Simulation summary

Calculations on La4As3Te (R-3m) with DFT (r2SCAN) yield a spin polarisation of the current, negative for the minority spin of 0.0 %. Calculations on BiHfMg (P4/nmm) with DFT (r2SCAN) yield a spin polarisation of the current, negative for the minority spin of 0.0 %, a lowest plasma frequency of any direction of 1.01 eV, a highest plasma frequency of any direction of 3.69 eV, a resistivity times mean free path of 32.2 10⁻¹⁶ Ω m², a resistivity times mean free path, along the best axis of 22.4 10⁻¹⁶ Ω m² and a resistivity times mean free path, along the worst axis of 278.0 10⁻¹⁶ Ω m². With r²SCAN+rVV10, we obtain for TaPtTe5 (Cmcm) a spin polarisation of the current, negative for the minority spin of 0.0 %, a root-mean-square Fermi velocity of 7.27 10⁵ m/s, a lowest plasma frequency of any direction of 0.92 eV, a resistivity times mean free path of 40.2 10⁻¹⁶ Ω m², a resistivity times mean free path, along the best axis of 22.9 10⁻¹⁶ Ω m² and a resistivity times mean free path, along the worst axis of 293.5 10⁻¹⁶ Ω m². Calculations on YAuAl (Pnma) with DFT (r2SCAN) yield a spin polarisation of the current, negative for the minority spin of 0.0 %, a lowest plasma frequency of any direction of 2.80 eV, a highest plasma frequency of any direction of 4.52 eV, a resistivity times mean free path of 18.4 10⁻¹⁶ Ω m², a resistivity times mean free path, along the best axis of 11.3 10⁻¹⁶ Ω m² and a resistivity times mean free path, along the worst axis of 28.2 10⁻¹⁶ Ω m². With r²SCAN+rVV10, we obtain for RuLa2I (R-3m) a spin polarisation of the current, negative for the minority spin of 0.0 %, a root-mean-square Fermi velocity of 4.63 10⁵ m/s, a lowest plasma frequency of any direction of 1.94 eV, a resistivity times mean free path of 24.7 10⁻¹⁶ Ω m², a resistivity times mean free path, along the best axis of 19.5 10⁻¹⁶ Ω m² and a resistivity times mean free path, along the worst axis of 52.7 10⁻¹⁶ Ω m². With DFT (r2SCAN), we obtain for Nb5Ge3 (I4/mcm) a spin polarisation of the current, negative for the minority spin of 0.0 %, a lowest plasma frequency of any direction of 2.75 eV, a highest plasma frequency of any direction of 2.79 eV, a resistivity times mean free path of 22.8 10⁻¹⁶ Ω m², a resistivity times mean free path, along the best axis of 21.3 10⁻¹⁶ Ω m² and a resistivity times mean free path, along the worst axis of 26.3 10⁻¹⁶ Ω m². With r²SCAN+rVV10, we obtain for BaMo3As3 (P63/m) a spin polarisation of the current, negative for the minority spin of 0.0 %, a root-mean-square Fermi velocity of 2.15 10⁵ m/s, a lowest plasma frequency of any direction of 1.42 eV, a resistivity times mean free path of 33.7 10⁻¹⁶ Ω m², a resistivity times mean free path, along the best axis of 19.8 10⁻¹⁶ Ω m² and a resistivity times mean free path, along the worst axis of 51.9 10⁻¹⁶ Ω m². Calculations on Cu2LiP2 (I4/mmm) with r²SCAN+rVV10 yield a spin polarisation of the current, negative for the minority spin of 0.0 %. Calculations on PbTlO3 (R3c) with DFT (r2SCAN) yield a spin polarisation of the current, negative for the minority spin of 0.0 %, a lowest plasma frequency of any direction of 2.15 eV, a highest plasma frequency of any direction of 2.50 eV, a resistivity times mean free path of 32.6 10⁻¹⁶ Ω m², a resistivity times mean free path, along the best axis of 28.6 10⁻¹⁶ Ω m² and a resistivity times mean free path, along the worst axis of 35.0 10⁻¹⁶ Ω m². Calculations on CaPtSn (Pnma) with DFT (r2SCAN) yield a spin polarisation of the current, negative for the minority spin of 0.0 % and a ratio of the highest to the lowest plasma frequency of 1.41. Calculations on AlZnLi2 (F-43m) with DFT (r2SCAN) yield a spin polarisation of the current, negative for the minority spin of 0.0 %. Calculations on Nb5TaTe4 (Cmmm) with r²SCAN+rVV10 yield a spin polarisation of the current, negative for the minority spin of 0.0 %, a root-mean-square Fermi velocity of 5.49 10⁵ m/s, a lowest plasma frequency of any direction of 1.46 eV, a resistivity times mean free path of 17.5 10⁻¹⁶ Ω m², a resistivity times mean free path, along the best axis of 12.2 10⁻¹⁶ Ω m² and a resistivity times mean free path, along the worst axis of 106.6 10⁻¹⁶ Ω m².